DFT results

CdCl2-type NiCl₂, biaxial ε∥ = -1%, (0001) plane / r²SCAN+rVV10 / lattice constant a: 3.410 Å / lattice constant c: 17.21 Å / density: 3.725 g/cm³ / mean distance to the nearest neighbour: 2.378 Å / shortest distance from Ni to its first shell of neighbours: 2.378 Å / longest distance from Ni to its first shell of neighbours: 2.378 Å [expt.: unstrained NiCl2 (CdCl2 type, R-3m): a = 3.481, c = 17.3 Å (298 K); unstrained NiCl2 (R-3m): density 3.54 g/cm³]
SrBaO₂ in R-3m, +2.25% [0001]/[11-20] shear strain / PET-MAD-S 1.6 (machine-learned potential) (remark: without LO-TO splitting) / highest zone-center phonon frequency: 417 cm⁻¹